DFT results

Calculations on Sr₂HgI₄ (R3̄m, no. 166) with r²SCAN+rVV10 yield an electron effective mass in the ab plane of 0.56 m0.
Calculations on Cs3Ca2H7 (Cmmm) with r²SCAN+rVV10 yield a c-axis electron effective mass of 0.47 m0, an effective electron mass in the a direction of 0.49 m0 and a conduction-band effective mass along b of 2.1 m0.
Calculations on Tl₄Ca₃F₁₀ (I4/mmm, no. 139) with r2SCAN yield an electron effective mass in the ab plane of 0.50 m0 and a c-axis electron effective mass of 5.7 m0.
Calculations on AuPO₄ (C2/c, no. 15) with r2SCAN yield a c-axis electron effective mass of 3.8 m0, a conduction-band effective mass along b of 4.3 m0 and a conduction-band effective mass along the bc-plane normal of 9.2 m0.
Calculations on SBr₃Cl (Pmn2₁, no. 31) with r²SCAN+rVV10 yield a c-axis electron effective mass of 1.2 m0 and an effective electron mass in the a direction of 1.2 m0.
With r2SCAN, we obtain for Ag₄SiS₄ (C2, no. 5) an electron effective mass me* at 9° from the (001) normal of 0.24 m0, a conduction-band effective mass along b of 0.28 m0 and an electron effective mass at 9° from the a axis of 0.51 m0.
With r²SCAN+rVV10, we obtain for SrAs3 (C2/m) an effective electron mass in the a direction of 0.16 m0, a conduction-band effective mass along b of 0.41 m0 and an effective electron mass along c* of 1.6 m0.
With r²SCAN+rVV10, we obtain for Ba2Ag2S3 (C2/m) a conduction-band effective mass at 17° from [101̄] of 0.32 m0, a conduction-band effective mass along b of 0.40 m0 and a conduction-band effective mass at 12° from [101] of 0.43 m0.
Calculations on K₂Sn₂Se₅ (C2/c, no. 15) with r²SCAN+rVV10 yield a c-axis electron effective mass of 0.23 m0, a conduction-band effective mass along the bc-plane normal of 0.95 m0 and a conduction-band effective mass along b of 1.8 m0.
With r2SCAN, we obtain for PbHfV₂O₈ (P3̄m1, no. 164) an electron effective mass in the ab plane of 1.2 m0 and a c-axis electron effective mass of 27 m0.
With r²SCAN+U, we obtain for Sr₂TiWO₆ (P1̄, no. 2) a conduction-band effective mass at 5° from [11̄0] of 0.43 m0, a conduction-band effective mass at 6° from [110] of 0.47 m0 and an electron effective mass me* at 2° from the (001) normal of 3.9 m0.
With r2SCAN, we obtain for Cu₂S (R3̄m, no. 166) an electron effective mass in the ab plane of 0.32 m0 and a c-axis electron effective mass of 0.23 m0.
Calculations on AgSnSbSe₃ (P2₁/m, no. 11) with r²SCAN+rVV10 yield a conduction-band effective mass at 3° from [101̄] of 0.17 m0, a conduction-band effective mass along b of 0.35 m0 and a conduction-band effective mass at 2° from [101] of 0.52 m0.
With r²SCAN+rVV10, we obtain for Na3PaGe2Te6 (C2/m) an effective electron mass in the a direction of 31 m0 and a conduction-band effective mass along b of 32 m0.
Calculations on Ca₂BiInO₆ (R3̄, no. 148) with r2SCAN yield an electron effective mass in the ab plane of 0.55 m0 and a c-axis electron effective mass of 0.35 m0.
Calculations on RbH2SI (Pmma) with r²SCAN+rVV10 yield an effective electron mass in the a direction of 0.40 m0, a c-axis electron effective mass of 0.42 m0 and a conduction-band effective mass along b of 0.56 m0.
With r²SCAN+rVV10, we obtain for LiPbNpBr₆ (P3̄1c, no. 163) an electron effective mass in the ab plane of 41 m0 and a c-axis electron effective mass of 44 m0.
Calculations on LuTiO3Cl (C2/m) with r2SCAN yield a conduction-band effective mass along b of 2.1 m0 and an electron effective mass at 17° from the a axis of 50 m0.
With r²SCAN+rVV10, we obtain for Pb₂ScPaS₆ (R3, no. 146) an electron effective mass in the ab plane of 21 m0 and a c-axis electron effective mass of 14 m0.
With r²SCAN+U+rVV10, we obtain for CuMn5O12 (C2/m) a conduction-band effective mass along b of 2.4 m0 and an effective electron mass in the a direction of 7.4 m0.
Calculations on K3Co2PaO6 (C2/m) with r²SCAN+U yield an effective electron mass in the a direction of 3.6 m0 and a conduction-band effective mass along b of 4.0 m0.
Calculations on ZnSbF5 (C2/c) with r2SCAN yield a c-axis electron effective mass of 2.2 m0, a conduction-band effective mass along b of 8.3 m0 and a conduction-band effective mass along the bc-plane normal of 48 m0.
Calculations on Ca₁₁AlSb₉ (Iba2, no. 45) with r²SCAN+rVV10 yield a conduction-band effective mass along b of 0.64 m0, a c-axis electron effective mass of 1.5 m0 and an effective electron mass in the a direction of 10 m0.
With r²SCAN+rVV10, we obtain for Tl₂HfI₅Br (I4mm, no. 107) an electron effective mass in the ab plane of 0.71 m0 and a c-axis electron effective mass of 5.2 m0.
With r2SCAN, we obtain for SnNb₂O₆ (R3, no. 146) an electron effective mass in the ab plane of 16 m0.
Calculations on YOF (Pbca, no. 61) with r2SCAN yield a c-axis electron effective mass of 2.0 m0, a conduction-band effective mass along b of 2.1 m0 and an effective electron mass in the a direction of 2.4 m0.
Calculations on AlHI (P-1) with r²SCAN+rVV10 yield a conduction-band effective mass at 20° from [11̄1] of 0.32 m0, a conduction-band effective mass at 12° from [101̄] of 0.88 m0 and a conduction-band effective mass at 20° from [110] of 1.2 m0.
Calculations on Rb₂CrH₅ (P4/mmm, no. 123) with r2SCAN yield an electron effective mass in the ab plane of 11 m0 and a c-axis electron effective mass of 0.37 m0.
Calculations on C₁₀H₁₂FeN₆O₂PdS₄ (P1̄, no. 2) with r²SCAN+rVV10 yield a conduction-band effective mass at 8° from [11̄0] of 0.43 m0, an effective electron mass at 4° to the c direction of 0.91 m0 and a conduction-band effective mass at 13° from [110] of 4.5 m0.
Calculations on Zn2PAt (I-42d) with r²SCAN+rVV10 yield an electron effective mass in the ab plane of 0.12 m0 and a c-axis electron effective mass of 0.14 m0.
Calculations on brannerite-type ZnV₂O₆ with r2SCAN yield a conduction-band effective mass along b of 1.9 m0, an electron effective mass at 9° from the a axis of 5.2 m0 and an electron effective mass me* at 9° from the (001) normal of 13 m0.
With r²SCAN+U+rVV10, we obtain for Tl₂WOF₅ (I4mm, no. 107) an electron effective mass in the ab plane of 1.1 m0 and a c-axis electron effective mass of 0.45 m0.